Simulation summary

MgMnB2O5 [P-1] was studied in r²SCAN+U, where its elastic stiffness constant C24 equals 5.5 GPa, its elastic stiffness constant C25 equals 10.0 GPa, its elastic stiffness constant C26 equals -43.8 GPa, its elastic stiffness constant C34 equals 21.6 GPa, its elastic stiffness constant C35 equals 23.7 GPa and its elastic stiffness constant C36 equals 3.5 GPa.
Within HSE06 hybrid DFT, Cu2F3 [Imm2] is found to have a maximum absolute site-projected moment within Cu spheres of 0.44 μ_B.
Li3Pr2(BO3)3 [P21/c] was studied in r2SCAN meta-GGA, where its elastic stiffness constant C46 equals -4.5 GPa.
Ac2ScInS6 [P21/c] was studied in r2SCAN meta-GGA, where its Sc 3d PDOS per atom integrated over occupied states equals 1.6, its In 5s PDOS per atom integrated over occupied states equals 0.8, its In 5s-band center vs. VBM (occupied states) equals -6.32 eV, its In 5p PDOS per atom integrated over occupied states equals 1.5, its Ac 6d PDOS per atom integrated over occupied states equals 1.7 and its Ac 5f PDOS per atom integrated over occupied states equals 0.5.